First-principles data

When HgIn2Se4 (space group I-4) (+1.5% biaxial strain in the (001) plane) is calculated with DFT-r2SCAN, the energy relative to the unstrained structure is 1.322 meV per atom and the average in-plane normal stress (+ tensile, − compressive) is 0.490 GPa.
When GeSi5N8 (space group Pm) (-2% biaxial strain in the (001) plane) is calculated with GFN1-xTB (tight binding), the energy relative to the unstrained structure is 9.439 meV per atom and the average in-plane normal stress (+ tensile, − compressive) is -6.652 GPa.
We ran MACE-MPA-0 (machine-learned potential) on ordered Hg0.2Zn0.8S (space group R3m) (+0.5% [1-100] uniaxial strain) and found that its energy relative to the unstrained structure is 0.119 meV per atom and its uniaxial stress (tension positive) is 0.356 GPa.
We ran DFT (LDA) on Zn4GeSi3N8 (space group P-4) (+1.6% biaxial strain in the (110) plane) and found that its energy relative to the unstrained structure is 7.054 meV per atom and its average in-plane normal stress (+ tensile, − compressive) is 6.946 GPa.
We ran DFT-PBE on PbSi2C3 (space group Imm2) (+0.8% [010] uniaxial strain) and found that its energy relative to the unstrained structure is 0.806 meV per atom and its uniaxial stress (tension positive) is 2.641 GPa.
When TaNb2P3 (space group Cm) (under +4.5% shear between [001] and [010]) is calculated with DFT-PBEsol, the energy relative to the unstrained structure is 20.05 meV per atom and the shear stress component is 9.146 GPa.
We ran MACE-MPA-0 (machine-learned potential) on Pb3CdSn2Te6 (space group Amm2) ((100)-plane biaxial strain: -1%) and found that its energy relative to the unstrained structure is 2.022 meV per atom and its average in-plane normal stress (+ tensile, − compressive) is -0.995 GPa.
We ran EAM (force field) on Au3Cu (space group Pm-3m) (-1% uniaxial strain along [001]) and found that its energy relative to the unstrained structure is 0.299 meV per atom and its uniaxial stress (tension positive) is -0.599 GPa.
When SnGa4Se7 (space group Pc) (+1% [001] uniaxial strain, lateral dimensions fixed) is calculated with DFT-r2SCAN, the energy relative to the unstrained structure is 0.376 meV per atom and the uniaxial stress (tension positive) is 0.572 GPa.
When tetragonal WSi2 (space group I4/mmm) (+2% [001] uniaxial strain) is calculated with PET-OMat-S (machine-learned potential), the energy relative to the unstrained structure is 7.064 meV per atom and the uniaxial stress (tension positive) is 8.089 GPa.
We ran PET-OMat-S (machine-learned potential) on VN (space group P63/mmc) ((0001)-plane biaxial strain: +0.5%) and found that its energy relative to the unstrained structure is 0.937 meV per atom and its average in-plane normal stress (+ tensile, − compressive) is 3.438 GPa.
We ran rigid-ion Morse (force field) on tetragonal BaTiO3 (space group P4mm) ((001)-plane biaxial strain: +2%) (remark: doubtful) and found that its energy relative to the unstrained structure is 6.295 meV per atom and its average in-plane normal stress (+ tensile, − compressive) is 3.807 GPa.
We ran rigid-ion Morse (force field) on GeSi2O6 (space group C222) (+2% [001] uniaxial strain) and found that its energy relative to the unstrained structure is 1.652 meV per atom and its uniaxial stress (tension positive) is 1.836 GPa.
We ran PET-OMat-S (machine-learned potential) on Fe2CoNiB2 (space group Fmm2) (under biaxial strain of +2.25% in the (001) plane, other dimensions fixed) and found that its energy relative to the unstrained structure is 13.82 meV per atom and its average in-plane normal stress (+ tensile, − compressive) is 10.45 GPa.
We ran PET-OMat-S (machine-learned potential) on HfTi2Si2 (space group I4/mmm) ((110)-plane biaxial strain: -2.4%) and found that its energy relative to the unstrained structure is 16.54 meV per atom and its average in-plane normal stress (+ tensile, − compressive) is -6.960 GPa.
When RuCo2Cu (space group Imm2) (-1.5% [010] uniaxial strain) is calculated with SevenNet-0 (machine-learned potential), the energy relative to the unstrained structure is 1.319 meV per atom and the uniaxial stress (tension positive) is -2.360 GPa.
We ran MACE-MPA-0 (machine-learned potential) on hcp Ru ((11-20)-plane biaxial strain: -2.4%) and found that its energy relative to the unstrained structure is 39.26 meV per atom and its average in-plane normal stress (+ tensile, − compressive) is -19.33 GPa.
When YHf2Ta (space group Pmm2) (under biaxial strain of -2.4% in the (001) plane, other dimensions fixed) is calculated with DFT-PBE (remark: doubtful), the energy relative to the unstrained structure is 21.02 meV per atom.
We ran MACE-MPA-0 (machine-learned potential) on MgZnSe2 (space group P3m1) (+0.5% uniaxial strain along [1-100]) and found that its energy relative to the unstrained structure is 0.112 meV per atom and its uniaxial stress (tension positive) is 0.281 GPa.
We ran DFT-PBEsol on 4H-SiC (+2.4% [1-100] uniaxial strain, lateral dimensions fixed) and found that its energy relative to the unstrained structure is 8.942 meV per atom and its uniaxial stress (tension positive) is 11.36 GPa.
When Si2N2O (space group Cmc21) (+1% [001] uniaxial strain) is calculated with DFT-PBE, the energy relative to the unstrained structure is 1.082 meV per atom and the uniaxial stress (tension positive) is 3.045 GPa.
We ran DFT-PBEsol on tetragonal KHF2 (+1.5% [110] uniaxial strain) and found that its energy relative to the unstrained structure is 0.282 meV per atom and its uniaxial stress (tension positive) is 0.810 GPa.
We ran PET-OMat-S (machine-learned potential) on ordered Cd0.5Hg0.5O (space group P4/mmm) ((001)-plane biaxial strain: +1.5%) and found that its energy relative to the unstrained structure is 1.903 meV per atom and its average in-plane normal stress (+ tensile, − compressive) is 1.382 GPa.
When Al3ScN4 (space group P-43m) (-1.6% uniaxial strain along [110]) is calculated with DFT-PBE, the energy relative to the unstrained structure is 2.194 meV per atom and the uniaxial stress (tension positive) is -3.730 GPa.